Compound	Symmetry	Method	Result
ZnMg₂La	F-43m	r2SCAN	Fermi-level DOS projected onto La 5d orbitals (per eV per La atom) 0.90; Fermi-level DOS projected onto La 4f orbitals (per eV per La atom) 0.13; Fermi-level DOS projected onto Zn 3d orbitals (per eV per Zn atom) 0.009
VFeSe₄	Cm	r2SCAN+rVV10	Fermi-level DOS projected onto Fe 3d orbitals (per eV per Fe atom) 0.38; Fermi-level DOS projected onto V 3d orbitals (per eV per V atom) 0.42; Fermi-level DOS projected onto Se 4p orbitals (per eV per Se atom) 0.21
In₃Zn	R-3m	r2SCAN	Fermi-level DOS projected onto Zn 3d orbitals (per eV per Zn atom) 0.008; Fermi-level DOS projected onto In 5s orbitals (per eV per In atom) 0.10; Fermi-level DOS projected onto In 5p orbitals (per eV per In atom) 0.33
PtAg5	Cm	r2SCAN	Fermi-level DOS projected onto Pt 5d orbitals (per eV per Pt atom) 0.40; Fermi-level DOS projected onto Ag 4d orbitals (per eV per Ag atom) 0.050
Ir₄Ce₅	Pnma	r2SCAN	Fermi-level DOS projected onto Ce 5d orbitals (per eV per Ce atom) 0.69; Fermi-level DOS projected onto Ce 4f orbitals (per eV per Ce atom) 1.76; Fermi-level DOS projected onto Ir 5d orbitals (per eV per Ir atom) 0.18
Ga₃Nb₇	C2/m	r2SCAN	Fermi-level DOS projected onto Nb 4d orbitals (per eV per Nb atom) 0.74; Fermi-level DOS projected onto Ga 4s orbitals (per eV per Ga atom) 0.019; Fermi-level DOS projected onto Ga 4p orbitals (per eV per Ga atom) 0.17
Os₂SmSi₂	I4/mmm	r2SCAN	Fermi-level DOS projected onto Sm 5d orbitals (per eV per Sm atom) 0.54; Fermi-level DOS projected onto Os 5d orbitals (per eV per Os atom) 0.66; Fermi-level DOS projected onto Si 3p orbitals (per eV per Si atom) 0.15
SnTeSe₃	P6₃mc	r2SCAN+rVV10	Fermi-level DOS projected onto Sn 5s orbitals (per eV per Sn atom) 0.013; Fermi-level DOS projected onto Sn 5p orbitals (per eV per Sn atom) 0.008; Fermi-level DOS projected onto Te 5s orbitals (per eV per Te atom) 0.001; Fermi-level DOS projected onto Te 5p orbitals (per eV per Te atom) 0.024; Fermi-level DOS projected onto Se 4p orbitals (per eV per Se atom) 0.022
YNbC2	Pnma	r2SCAN	Fermi-level DOS projected onto Y 4d orbitals (per eV per Y atom) 0.27; Fermi-level DOS projected onto Nb 4d orbitals (per eV per Nb atom) 0.38; Fermi-level DOS projected onto C 2p orbitals (per eV per C atom) 0.18
Au₂Nb₄Ta₃	C2/m	r2SCAN	Fermi-level DOS projected onto Ta 5d orbitals (per eV per Ta atom) 0.91; Fermi-level DOS projected onto Nb 4d orbitals (per eV per Nb atom) 0.85; Fermi-level DOS projected onto Au 5d orbitals (per eV per Au atom) 0.19
NiSmSb₂	P4/nmm	r2SCAN	Fermi-level DOS projected onto Sm 5d orbitals (per eV per Sm atom) 0.56; Fermi-level DOS projected onto Ni 3d orbitals (per eV per Ni atom) 0.82; Fermi-level DOS projected onto Sb 5s orbitals (per eV per Sb atom) 0.030; Fermi-level DOS projected onto Sb 5p orbitals (per eV per Sb atom) 0.37
Ag₃Br₄	I4₁/amd	r2SCAN+rVV10	Fermi-level DOS projected onto Ag 4d orbitals (per eV per Ag atom) 0.59; Fermi-level DOS projected onto Br 4p orbitals (per eV per Br atom) 0.81
Pd3Au4Zn2	C2/m	r2SCAN	Fermi-level DOS projected onto Pd 4d orbitals (per eV per Pd atom) 0.29; Fermi-level DOS projected onto Au 5d orbitals (per eV per Au atom) 0.093; Fermi-level DOS projected onto Zn 3d orbitals (per eV per Zn atom) 0.005
Mn3Al2Ge	Cmmm	r2SCAN	Fermi-level DOS projected onto Mn 3d orbitals (per eV per Mn atom) 0.59; Fermi-level DOS projected onto Al 3p orbitals (per eV per Al atom) 0.16; Fermi-level DOS projected onto Ge 4s orbitals (per eV per Ge atom) 0.013; Fermi-level DOS projected onto Ge 4p orbitals (per eV per Ge atom) 0.16
TaZr₂	Cm	r2SCAN	Fermi-level DOS projected onto Zr 4d orbitals (per eV per Zr atom) 1.13; Fermi-level DOS projected onto Ta 5d orbitals (per eV per Ta atom) 1.03
Ag₂Te₂O₇	Imma	r2SCAN	Fermi-level DOS projected onto Ag 4d orbitals (per eV per Ag atom) 0.29; Fermi-level DOS projected onto Te 5s orbitals (per eV per Te atom) 0.004; Fermi-level DOS projected onto Te 5p orbitals (per eV per Te atom) 0.003; Fermi-level DOS projected onto O 2p orbitals (per eV per O atom) 0.056
Pt₆Y₂Ge	C2/m	r2SCAN	Fermi-level DOS projected onto Y 4d orbitals (per eV per Y atom) 0.27; Fermi-level DOS projected onto Pt 5d orbitals (per eV per Pt atom) 0.25; Fermi-level DOS projected onto Ge 4s orbitals (per eV per Ge atom) 0.072; Fermi-level DOS projected onto Ge 4p orbitals (per eV per Ge atom) 0.26
NiTiY	P4/nmm	r2SCAN	Fermi-level DOS projected onto Y 4d orbitals (per eV per Y atom) 1.09; Fermi-level DOS projected onto Ti 3d orbitals (per eV per Ti atom) 0.95; Fermi-level DOS projected onto Ni 3d orbitals (per eV per Ni atom) 0.27
PdBiCa₂O₆	P2₁/c	r2SCAN	Fermi-level DOS projected onto Ca 3d orbitals (per eV per Ca atom) 0.023; Fermi-level DOS projected onto Bi 6s orbitals (per eV per Bi atom) 0.27; Fermi-level DOS projected onto Bi 6p orbitals (per eV per Bi atom) 0.024; Fermi-level DOS projected onto Pd 4d orbitals (per eV per Pd atom) 0.56; Fermi-level DOS projected onto O 2p orbitals (per eV per O atom) 0.20
LaBaSe₂	P6₃/mmc	r2SCAN+rVV10	Fermi-level DOS projected onto Ba 5d orbitals (per eV per Ba atom) 0.62; Fermi-level DOS projected onto La 5d orbitals (per eV per La atom) 0.97; Fermi-level DOS projected onto La 4f orbitals (per eV per La atom) 0.16; Fermi-level DOS projected onto Se 4p orbitals (per eV per Se atom) 0.059
In₇Au₂Ba₃	R-3m	r2SCAN	Fermi-level DOS projected onto Ba 5d orbitals (per eV per Ba atom) 0.58; Fermi-level DOS projected onto Au 5d orbitals (per eV per Au atom) 0.088; Fermi-level DOS projected onto In 5s orbitals (per eV per In atom) 0.063; Fermi-level DOS projected onto In 5p orbitals (per eV per In atom) 0.46
Ga₃Ag₃La	P2₁/m	r2SCAN	Fermi-level DOS projected onto La 5d orbitals (per eV per La atom) 0.75; Fermi-level DOS projected onto La 4f orbitals (per eV per La atom) 0.095; Fermi-level DOS projected onto Ag 4d orbitals (per eV per Ag atom) 0.062; Fermi-level DOS projected onto Ga 4s orbitals (per eV per Ga atom) 0.039; Fermi-level DOS projected onto Ga 4p orbitals (per eV per Ga atom) 0.39
BiRhTe	Pmn21	r2SCAN	Fermi-level DOS projected onto Bi 6s orbitals (per eV per Bi atom) 0.031; Fermi-level DOS projected onto Bi 6p orbitals (per eV per Bi atom) 0.13; Fermi-level DOS projected onto Rh 4d orbitals (per eV per Rh atom) 0.26; Fermi-level DOS projected onto Te 5s orbitals (per eV per Te atom) 0.029; Fermi-level DOS projected onto Te 5p orbitals (per eV per Te atom) 0.20
Al₅CuTi₆	Cmmm	r2SCAN	Fermi-level DOS projected onto Ti 3d orbitals (per eV per Ti atom) 0.57; Fermi-level DOS projected onto Cu 3d orbitals (per eV per Cu atom) 0.10; Fermi-level DOS projected onto Al 3p orbitals (per eV per Al atom) 0.13
Nb₈LiO₁₀	I4₁/amd	r2SCAN	Fermi-level DOS projected onto Nb 4d orbitals (per eV per Nb atom) 0.78; Fermi-level DOS projected onto O 2p orbitals (per eV per O atom) 0.11
HfNi₂Te₃	P2₁/m	r2SCAN+rVV10	Fermi-level DOS projected onto Ni 3d orbitals (per eV per Ni atom) 0.98; Fermi-level DOS projected onto Hf 5d orbitals (per eV per Hf atom) 0.40; Fermi-level DOS projected onto Te 5s orbitals (per eV per Te atom) 0.012; Fermi-level DOS projected onto Te 5p orbitals (per eV per Te atom) 0.44
PuCuIn5	P4/mmm	r2SCAN	Fermi-level DOS projected onto Pu 6d orbitals (per eV per Pu atom) 0.43; Fermi-level DOS projected onto Pu 5f orbitals (per eV per Pu atom) 2.23; Fermi-level DOS projected onto Cu 3d orbitals (per eV per Cu atom) 0.15; Fermi-level DOS projected onto In 5s orbitals (per eV per In atom) 0.070; Fermi-level DOS projected onto In 5p orbitals (per eV per In atom) 0.27
Fe₂Sb	P4/nmm	r2SCAN	Fermi-level DOS projected onto Fe 3d orbitals (per eV per Fe atom) 0.38; Fermi-level DOS projected onto Sb 5s orbitals (per eV per Sb atom) 0.031; Fermi-level DOS projected onto Sb 5p orbitals (per eV per Sb atom) 0.32
Al₅Ag₅Sr₂	Amm2	r2SCAN	Fermi-level DOS projected onto Sr 4d orbitals (per eV per Sr atom) 0.48; Fermi-level DOS projected onto Ag 4d orbitals (per eV per Ag atom) 0.041; Fermi-level DOS projected onto Al 3p orbitals (per eV per Al atom) 0.30
AlFe₆V₅	Immm	r2SCAN	Fermi-level DOS projected onto V 3d orbitals (per eV per V atom) 0.65; Fermi-level DOS projected onto Fe 3d orbitals (per eV per Fe atom) 1.06; Fermi-level DOS projected onto Al 3p orbitals (per eV per Al atom) 0.22
V2NiP3	C2/m	r2SCAN	Fermi-level DOS projected onto V 3d orbitals (per eV per V atom) 0.79; Fermi-level DOS projected onto Ni 3d orbitals (per eV per Ni atom) 0.42; Fermi-level DOS projected onto P 3p orbitals (per eV per P atom) 0.12
MnNi₂Si	P4/mmm	r2SCAN	Fermi-level DOS projected onto Ni 3d orbitals (per eV per Ni atom) 0.39; Fermi-level DOS projected onto Mn 3d orbitals (per eV per Mn atom) 0.42; Fermi-level DOS projected onto Si 3p orbitals (per eV per Si atom) 0.30